[DFT-PBEsol] otherwise H-terminated Si(001)-2×1, band of the Si-C stretch of CH bonded to C and Si (mixed with the motion of the slab's own bonds; 2 modes per cell) at the reacting site after the step C2H2(g) → C2H2* (at the two atoms of one dimer (bare Si and bare Si)), 2.4 nm² surface cell (remark: not checked against measurements; the product may have lower forms): out-of-plane IR intensity per cell = 4.8 km/mol
[r2SCAN+rVV10] bare Cu(111), tetrakis(dimethylamido)titanium adsorbed, 0.88 nm² cell (remark: crowded by its periodic images): shortest nitrogen–copper distance, from the molecule to the surface = 2.14 Å, shortest titanium–copper distance, from the molecule to the surface = 2.98 Å, maximum Ti-N bond strain in the molecule on adsorption = 5 %, Q_Bader(adsorbate) = 0.00 e
[rev-vdW-DF2] CH3C(CH2)CH3 on the Al-terminated (100) surface of RuAl: change in zero-point vibrational energy (ZPVE) upon adsorption = -0.03 eV, sum of net atomic Bader charges over the adsorbate = -1.47 e, ΔWF on adsorption, 1.07 nm² per adsorbate = 0.54 eV, highest harmonic vibrational frequency of the adsorbate = 2943 cm-1
[harmonic transition-state theory on r2SCAN+rVV10//rev-vdW-DF2] reaction SiHN(CH3)2* → SiN(CH3)2* + H* on Ru/Si-terminated CsCl-type RuSi(110) (remark: the same calculation in rev-vdW-DF2 missed its lab check on barriers): log10 kf(200 °C) in s⁻¹ = 11.7, log10 kf(300 °C) in s⁻¹ = 12.3, log10 kf(400 °C) in s⁻¹ = 12.7, log10 of the reverse rate constant in s⁻¹ at 300 °C, per site at unit coverages = 9.9
[ωB97M-V/C-PCM//B3LYP-D4] the aqueous cleavage of the Ga-O bond of Ga(OH)2(H2O)-OZn(OH)(H2O)2 (a cluster model of an oxide of In, Ga, Zn or Sn, such as IGZO or ITO) by H3PO4, 3 further explicit waters, etchant at 1 mol/L, a path on which the metal first binds the new group (remark: this method missed its lab check; the change with temperature is unreliable; the metal has fewer neighbors than in many solids, so may react far more easily than its film; the metal may hold too few waters; ωB97M-V's barriers on metals are below measured ones; forms with a further bridge, which can be much lower, were left out): log10 of the Eyring rate constant per bond (s⁻¹) at 80 °C and 1 M etchant = 7.2, log10 of the Eyring rate constant per bond (s⁻¹) at 160 °C and 1 M etchant = 8.1
[PBE0-D3(BJ)//ωB97X-D3(BJ)] electron-impact cracking of HfCl4(OH2) gas to HfCl4⁺ + H2O + 2e⁻ (remark: not checked against measurements): 0 K thermochemical threshold energy = 11.82 eV
[DFT-r2SCAN] titanium trialuminide (I4/mmm), (001)-oriented surface, D022 structure, 17.1 Å slab, relaxed in the 1×1 cell, cut between atomic planes 2.14 Å apart, with Al outermost on one side and Ti and Al on the other, on the side cut with Ti and Al outermost, for the Ti atom 0.27 Å below the outermost atom (remark: r2SCAN probably overstates the clean faces' magnetism): out-of-plane displacement Δz from the bulk site (positive outward) = -0.38 Å, lateral displacement relative to the bulk-terminated position = 2.70 Å, net Bader charge = 0.74 e, nearest Ti–Al separation = 2.675 Å
[transition-state theory on rev-vdW-DF2//r2SCAN+rVV10] amorphous SiO2 with 4.1 OH per nm², bis(ethylcyclopentadienyl)ruthenium adsorbed on a full inhibitor layer of benzotriazole (bound by benzotriazole + OH* → C6H4N3* + H2O; 2.1 per nm²), 1.45 nm² cell, gas at 10 Pa (remark: not checked against measurements; one patch of a glass that a learned potential made; the slab has a lower form; with estimated vibrations): log10(equilibrium coverage) of the molecularly adsorbed species at 250 °C, as a fraction of sites and with reactions neglected = -6.0
[ωB97M-V//PBE0-D3(BJ)] gas-phase reaction [ZnMeBr]2 → 2 ZnMeBr (remark: not checked against measurements): 298 K dissociation enthalpy = 58.8 kJ/mol, reaction Gibbs free energy at 298 K and 1 bar = 25 kJ/mol, reaction Gibbs free energy at 500 K and 1 bar = -2 kJ/mol, reaction Gibbs free energy at 700 K and 1 bar = -29 kJ/mol
[harmonic transition-state theory on optB88-vdW//rev-vdW-DF2] the reaction CH3CH2OH* → CH3CH2O* + H* on Mo(110) precovered with 5.3 Br per nm², 1.12 nm² cell (remark: the same calculation in rev-vdW-DF2 missed its lab check on clean surfaces' barriers; the layer rearranges into a higher form than its reference, and a lower one may exist; any barrier to entering the layer is left out): log10 of the reactive uptake coefficient at 300 °C, excluding site blocking by the layer = -0.5
[DFT-r2SCAN] Hf2PbC (P63/mmc), r2SCAN structure: a-axis ρ₀λ figure of merit in the constant-mean-free-path approximation = 9.97 ×10⁻¹⁶ Ω m², (ρ₀λ)_c, constant mean free path = 38.2 ×10⁻¹⁶ Ω m², resistivity scaling figure of merit ρλ (constant-λ approximation, from orientation-averaged σ) = 13.2 ×10⁻¹⁶ Ω m²
[detailed balance with unit sticking on rev-vdW-DF2] Al(CH3CH(CH2)CH3)2Br adsorbed on Al-terminated Al3Ta(110) (remark: this method missed its lab check on binding energies; some starts fell apart, so it may be short-lived): log10(k_des/s⁻¹) at 200 °C = 1.1, log10(k_des/s⁻¹) at 300 °C = 4.2, log10(k_des/s⁻¹) at 400 °C = 6.4
[HSE06 on r2SCAN geometries] low-density a-InGaZnO4 (ρ = 4.75 g/cm³), O atom (bonded to 1 In, 2 Ga and 1 Zn at 1.88 to 2.23 Å), pristine, quenched model 4 (remark: such values missed their lab check; a learned potential made the glass): NQCC C_Q for ¹⁷O = 4.10 MHz
[ωB97M-V/SMD//B3LYP-D4] Si–C bond cleavage in the SiC or SiCO cluster model Si(OH)3-CH(SiH3)2 by HF in aqueous solution, explicit solvation by 3 further H2O, 1 mol dm⁻³ etchant, by an associative mechanism (remark: this method missed its lab check): Eel(reactant complex) − Eel(separated reactants) = -36.6 kJ/mol, electronic energy ΔE of the first TS (formation of the silicon-fluorine bond) with the isolated reactants as zero = -5.6 kJ/mol, electronic energy ΔE of the addition intermediate referenced to the free reactants = -15.4 kJ/mol, electronic energy of the second transition state (Si–C bond breaking with 2 hydrogen transfers) with respect to the isolated reactants = 74.8 kJ/mol, electronic energy of the exit-channel complex relative to the separated-reactant asymptote = -132.0 kJ/mol
[DFT-PBEsol] Mo3Al (Pm-3n), antisite disorder, long-range atomic order 0.00, ordered limit 1, random limit 0: typical nearest-neighbor distance d(Al–Al) = 2.73 Å, typical distance d(Al–Mo) to the closest Mo atom = 2.54 Å, typical nearest-neighbor distance d(Mo–Mo) = 2.44 Å
[PBEsol + a wind-force scattering model] ditantalum silicide (I4/mcm), jump of one host Ta atom into a neighboring Ta vacancy, hop length 2.85 Å, hop vector (0.33, -0.33, 0) in units of the lattice vectors a, b, c (remark: the same calculation in r2SCAN missed its lab check; its sign is often wrong in transition metals): electron-wind parameter K = ρZ_wind for I ∥ jump vector, counted negative when the wind drives the atom along the electron flow = 250 μΩ-cm